Simulation summary

reaction InCl₂(NiPr₂)(g) + e⁻ → InCl(NiPr₂)⁺(g) + Cl(g) + 2e⁻ | ωB97M-V//ωB97X-D3(BJ) (remark: not checked against measurements) | thermochemical reaction threshold ΔE(0 K): 10.49 eV
NF₃ adsorbed on a bare CoSi₂(111) slab with a Si-Co-Si surface trilayer, coverage 0.91 per nm², intact | r2SCAN+rVV10 (remark: at best metastable, as a reacted form is lower in r2SCAN+rVV10) | d_min(N_ads···Si_surf), nonbonded: 3.62 angstrom | maximum adsorption-induced F–N bond length change: 0.001 angstrom
amorphous Al₂O₃ with 7.2×10¹⁴ OH/cm², reaction O-H* + GaCl3 → O-GaCl2* + HCl at a full inhibitor layer of (dimethylamino)trimethylsilane (bound by SiMe3(NMe2) + H* → SiC3H9* + C2H7N; 2.7 per nm²), less one molecule per cell,, 1.11 nm² cell | rev-vdW-DF2//r2SCAN+rVV10 (remark: not checked against measurements; one patch of a glass that a learned potential made; the slab has a lower form) | ΔE_rxn (separated reactants → separated products): -1.02 eV
phosphorus on the Al sublattice at the Σ3 (111)[11̄0] symmetric tilt grain boundary in RuAl with the CsCl structure, 1.62 solute atoms per nm² | DFT (r2SCAN) (remark: not checked against measurements) | minimum E_seg with respect to an equivalent bulk RuAl site (negative if bound): -0.14 eV
(0001) surface of β-Si₃N₄ bearing 6.0 NH₂ and 6.0 NH per square nanometer, band of the bend of NH bonded to two Si (the 2nd highest in wavenumber of 4 such; one mode per cell) at the reacting site after the step N-HfCl3* + NH3 → N-HfCl2(NH2)* + HCl (earlier: HfCl4 binds at N-H and loses Cl as HCl), 1.5 nm² cell | DFT (PBEsol) (remark: not checked against measurements; the product may have lower forms; rough, from few k-points) | IR band intensity per simulation cell (sum over both field directions parallel to the surface): 280 km/mol
ZnF2(110), reaction Zn* + 2 F* + 2 H2(g) → Zn vacancy + ZnH2(g) + 2 HF(g) at a top Zn atom (originally bonded to 5 F), 1.65 nm² cell | rev-vdW-DF2//r2SCAN+rVV10 (remark: r2SCAN+rVV10 missed its lab check on which materials etch) | total reaction energy per atom removed: 4.08 eV
gaseous PCl2Br, name: bromodichlorophosphine | CCSD(T)//ωB97X-D3(BJ) (remark: not checked against measurements) | adiabatic ionization energy: 9.63 eV | EA_adiab: 1.47 eV | vertical photodetachment energy of the anion: 3.72 eV
gaseous SiMe2(NC4H8), name: dimethyl(pyrrolidino)silicon | ωB97M-V//ωB97X-D3(BJ) | Si 3p contribution to the orbital occupied by the extra electron at the optimized anion geometry: 60 % | Si 3s contribution to the orbital occupied by the extra electron at the optimized anion geometry: 20 % | C 2p contribution to the orbital occupied by the extra electron at the optimized anion geometry: 7 % | H 1s contribution to the orbital occupied by the extra electron at the optimized anion geometry: 6 % | √⟨r²⟩ of the excess-electron orbital at the anion's equilibrium structure: 1.9 angstrom
amorphous In-Ga oxide (In:Ga = 1:5), O atom (of those within 4 Å) whose 1s level changes most at an O vacancy (charge 0) | HSE06 ΔSCF on r2SCAN geometries (remark: not checked against measurements; a learned potential made the glass; some sites include a lasting rearrangement of the glass) | average O 1s chemical shift from the mean oxygen binding energy in the defect-free film (8 sites): 0.09 eV | O 1s core-level shift (CLS) from the mean O 1s BE of the defect-free film, minimum across 8 sites: -0.65 eV | O 1s chemical shift with respect to the average O 1s binding energy in the defect-free film, highest of 8 sites: 0.67 eV | 1σ width of the O 1s core-level shift (CLS) distribution for 8 sites: 0.50 eV | mean O 1s core-level binding-energy shift over the 4 sites bonded to 3 Ga (relative to the O mean in the defect-free film): 0.37 eV | site-averaged oxygen 1s core-electron binding energy shift (ΔCEBE) for the 3 sites bonded to 1 indium and 2 gallium atoms, relative to the oxygen mean in the defect-free film: -0.05 eV
polar orthorhombic (Pca21) Hf₀.₅Zr₀.₅O₂ with Al on 6.25% of the cation sites and compensating vacancies on 1.56% of the O sites, (111) film at -1% biaxial strain, one quasi-random Hf15Zr15Al2O63 cell, single domain, axis 1 the long one and 3 along the polarization as counted from fluorite | r2SCAN+rVV10 (remark: not checked against measurements) | second-order elastic constant C11: 356 GPa | second-order elastic constant C22: 403 GPa | second-order elastic constant C33: 401 GPa | second-order elastic constant C23: 134 GPa | second-order elastic constant C13: 110 GPa | second-order elastic constant C12: 140 GPa
gas-phase dissociative electron attachment e⁻ + WPhF5 → WF5⁻ + Ph | B2GP-PLYP-D3(BJ)//ωB97X-D3(BJ) (remark: not checked against measurements) | thermochemical reaction threshold ΔE(0 K): 0.41 eV
gas-phase reaction Al(N(CH3)2)2Br → AlH(N(CH3)2)Br + CH3NCH2 | transition-state theory on ωB97M-V//PBE0-D3(BJ) with Lindemann falloff (remark: this method missed its lab check on main-group rates) | log10 of the rate constant in s⁻¹ at 300 °C in 100 Pa of N₂: -2.5
an isolated pair of neutral N and Ge atoms, lowest electronic state found, relative to the separate atoms | scalar-relativistic LDA (remark: not checked against measurements) | potential energy of interaction with the atoms 0.125 Å apart: 10624.4 eV | potential energy of interaction with the atoms 0.15 Å apart: 7646.8 eV | potential energy of interaction with the atoms 0.2 Å apart: 4342.3 eV | potential energy of interaction with the atoms 0.25 Å apart: 2726.2 eV | potential energy of interaction with the atoms 0.3 Å apart: 1845.9 eV | potential energy of interaction with the atoms 0.35 Å apart: 1277.1 eV
wurtzite AlN with Be on 16.7% of the cation sites and Ge on 16.7% of the cation sites, stress-free, one quasi-random Al32Be8Ge8N48 cell, single domain | DFT (PBEsol) (remark: the same calculation in r2SCAN+rVV10 missed its lab check) | piezoelectric strain coefficient d33: 4.5 pm/V | piezoelectric strain coefficient d31: -1.9 pm/V | piezoelectric strain coefficient d15: -2.5 pm/V | d33,f of a substrate-clamped film along the c axis: 3.48 pm/V
amorphous phase of In-Ga-Zn-O with 3:1:2 cation stoichiometry, Zn atom (bonded to 5 O; 2.29 Å from the defect) at interstitial H (charge +1; as a hydroxyl; nearest metals Zn at 2.3 Å, Zn at 2.3 Å, Zn at 2.5 Å, In at 2.6 Å and In at 2.7 Å) | LAK on r2SCAN geometries (remark: such values missed their lab check; a learned potential made the glass) | ⁶⁷Zn quadrupole coupling C_Q (eQV_zz/h): -13.8 MHz
monoclinic (P21/c) HfO2 with Al on 6.25% of the cation sites and compensating vacancies on 1.56% of the O sites, clamped to the polar phase's (001) plane at -2% biaxial strain, in its own lowest orientation, one quasi-random Hf30Al2O63 cell | DFT-LDA (remark: not checked against measurements) | computed band-gap energy (counting any defect levels): 3.86 eV
cyclo[C(CH)CCCCHCH]* + O* → cyclo[C(C)CCCCHCH]* + OH* on Ru(101̄5) | harmonic transition-state theory on r2SCAN+rVV10//rev-vdW-DF2 (remark: the same calculation in rev-vdW-DF2 missed its lab check on barriers) | lg(kf/s⁻¹) at 200 °C, site-normalised, unit coverages: -3.5 | lg(kf/s⁻¹) at 300 °C, site-normalised, unit coverages: -0.6 | lg(kf/s⁻¹) at 400 °C, site-normalised, unit coverages: 1.4 | base-10 logarithm of the per-site reverse rate constant in s⁻¹ at 300 °C and unit coverages: 1.4
calcium–hafnium neutral-atom pair in isolation, lowest electronic state found, spin-unrestricted | scalar-relativistic r2SCAN | spin-squared expectation value ⟨S²⟩ at 0.7 Å: 2.01 | spin-squared expectation value ⟨S²⟩ at 0.8 Å: 2.02 | spin-squared expectation value ⟨S²⟩ at 0.9 Å: 2.01 | spin-squared expectation value ⟨S²⟩ at 1 Å: 0.00 | spin-squared expectation value ⟨S²⟩ at 1.1 Å: 2.00 | spin-squared expectation value ⟨S²⟩ at 1.2 Å: 6.01
bare (100) face of TiN, MoO2Cl2 adsorbed on a full inhibitor layer of butylamine (bound by BuNH2 → C4H10N* + ½ H2; 5.6 per nm²), 1.78 nm² cell | transition-state theory on rev-vdW-DF2//r2SCAN+rVV10 (remark: not checked against measurements; it binds more strongly between the inhibitors; with estimated vibrations) | base-10 logarithm of the rate constant for desorption of the intact molecule in s⁻¹ at 250 °C: 12.5
Si(100)-2×1:H, with a single H on every dimer atom, inhibitor layer of ethanol (bound by EtOH → C2H5O* + H*, opening a bond of the surface), 1.18 nm² cell | ωB97M-V//r2SCAN+rVV10 (remark: r2SCAN+rVV10 missed its lab check on layers' densities and losses; this layer may not form) | reaction energy per additional molecule on increasing the coverage from 0 to 0.8 nm⁻²: -1.07 eV | reaction energy per additional molecule on increasing the coverage from 0.8 to 1.7 nm⁻²: -1.26 eV | reaction energy per additional molecule on increasing the coverage from 1.7 to 2.5 nm⁻²: -0.65 eV | reaction energy per additional molecule on increasing the coverage from 2.5 to 3.4 nm⁻²: -0.71 eV
the aqueous oxidation of the Si-H bond of SiF3-H by H2O2, 3 further explicit waters, etchant at 1 mol/L, multistep oxidation | PBE0-D3(BJ)/SMD//B3LYP-D4 (remark: this method missed its lab check; the change with temperature is unreliable) | per-bond log10 TST rate (rate in s⁻¹) for 1 M etchant at T = 80 °C: 2.7
YAl₃N₄ [Cm, monoclinic], Si_{N} defect, an ordered alloy, on the 2a site with 4 Al neighbours at a mean 2.02 Å | DD-RSH-CAM (remark: a lower state may be missing; this method missed its lab check on levels) | zero-phonon line energy E_ZPL for capture of a hole by the defect with charge -1: 2.48 eV | lattice reorganization energy λ (h⁺ capture, initial q = -1): 0.61 eV | avg. phonon energy (h⁺ capture at q = -1): 68 meV | Huang–Rhys factor S (lower bound, hole capture, q = -1): 8.9 | classical barrier ΔEb for non-radiative hole capture in the -1 charge state: 1.43 eV | vertical emission energy for radiative hole capture by the -1 state: 1.87 eV
zinc-blende SiGe [F-43m], P on Si's site next to a vacancy of Si, an ordered alloy, charge 0, spin 1/2, about C1 symmetry, nucleus: Ge with 3 Si at 2.42 to 2.50 Å, 3.64 Å from the atom with the most spin | hybrid DFT (HSE06) (remark: the ground state is unsure; the isotropic part lacks core polarization) | isotropic ⁷³Ge hyperfine constant: -34.5 MHz | anisotropic ⁷³Ge hyperfine coupling constant b (A∥ = a + 2b): -2.72 MHz
gaseous MoBr(CO)3⁺, triplet, cation of: bromotricarbonylmolybdenum | ωB97X-D3(BJ) | zero-point energy correction: 0.675 eV | harmonic wavenumber of the lowest-frequency vibration: 42 cm^-1 | highest harmonic frequency ω_max: 2284 cm^-1
gas-phase dissociative electron attachment e⁻ + Si(nPr)(OMe)3 → Si(nPr)(OMe)2⁻ + OCH3 | B2GP-PLYP-D3(BJ)//ωB97X-D3(BJ) (remark: not checked against measurements) | thermochemical reaction threshold ΔE(0 K): 4.14 eV
α-cristobalite SiO₂ (101) with silanol number αOH = 4.9 nm⁻² (single silanols), O atom (in C2H5Cl2HfO2; bonded to C and Hf; accepting an H bond from O) of the adsorbed product of the step O-HfCl3* + glycol → O-HfCl2(OCH2CH2OH)* + HCl (earlier: HfCl4 binds at O-H and loses Cl as HCl), coverage 0.61 per nm² | HSE06 ΔSCF on r2SCAN+rVV10 geometries (remark: its lab check passed, but had no case like this; the product may have lower forms) | O 1s binding energy (referenced to the vacuum level of the adsorbate-free surface, calibrated to one measured line): 537.45 eV | oxygen 1s core-electron binding energy shift (ΔCEBE) from the same level in the substrate: -0.50 eV
(Sr, Sn)-codoped w-GaN with Sr on 12.5% and Sn on 12.5% of cation sites, stress-free, one quasi-random Ga36Sr6Sn6N48 cell | DFT (r2SCAN) (remark: not checked against measurements; the gap is narrow, which makes responses unsure) | longitudinal wave velocity along the c axis at constant electric displacement: 6.84 km s⁻¹
4H-SiC [P6₃mc, hexagonal], Ni_{C} defect, 4H polytype, quasi-cubic (k) C site, charge +2, Ni relaxed off the site, like an interstitial beside a vacancy, no free-carrier scattering, 1e20 defects/cm³ | HSE06 (partly with r2SCAN force constants) + T-matrix and Boltzmann transport (remark: the same calculation in r2SCAN missed its lab check on dopants that give free carriers; from a small supercell, whose images affect the defect strongly) | average defect scattering rate of 2 THz phonons from mass contrast alone: 0.22 ns⁻¹ | average defect scattering rate of 3 THz phonons from mass contrast alone: 1.3 ns⁻¹ | average defect scattering rate of 4 THz phonons from mass contrast alone: 5.6 ns⁻¹ | average defect scattering rate of 6 THz phonons from mass contrast alone: 76 ns⁻¹ | average defect scattering rate of 8 THz phonons from mass contrast alone: 120 ns⁻¹ | average defect scattering rate of 12 THz phonons from mass contrast alone: 52 ns⁻¹
2H-WSe₂, Ni_{W} defect | r2SCAN+rVV10 with HSE06 band edges (remark: less sure for a partly filled d or f shell; this method missed its lab check) | (+/0) CTL above the VBM: 0.17 eV | (+/0) CTL below the CBM: 1.33 eV | (0/−) CTL above the VBM: 0.71 eV | (0/−) CTL below the CBM: 0.80 eV
amorphous SiO2 with one OH group to six Si (modelled as Si36O75H6), one Ar atom, at one cell's bottleneck, in a ring of 12 Si and 12 O atoms, centred 2.28 Å from the nearest atom of the undisturbed glass, closest contact Ar to O 2.77 Å | rev-vdW-DF2 on r2SCAN+rVV10 geometries (remark: not checked against measurements; the glass is a bond-switching model) | permeation barrier (highest point on the lowest-barrier path through the glass, relative to the free gas): 0.49 eV | ETS − E_min for diffusion (TS: highest point of the easiest path through the glass, min: lowest-energy site): 0.77 eV
ligand substitution [Sn(H₂O)₅]²⁺ + C₂H₃N₃ ⇄ [Sn(C₂H₃N₃)(H₂O)₃]²⁺ + 2 H₂O in aqueous medium, ligand, in any protonation state: 1,2,4-triazole | r2SCAN-D4/SMD//B3LYP-D4 with 12 explicit outer waters (remark: the same calculation in ωB97M-V/SMD missed its lab check; the method's mean absolute error on like measurements is 1.9 log units) | log K for binding at 25 °C: -0.1
gas-phase dissociative electron attachment e⁻ + GeH2(iPr) → GeH(iPr) + H⁻ | r2SCAN-D4//ωB97X-D3(BJ) (remark: not checked against measurements) | thermochemical reaction threshold ΔE(0 K): 1.88 eV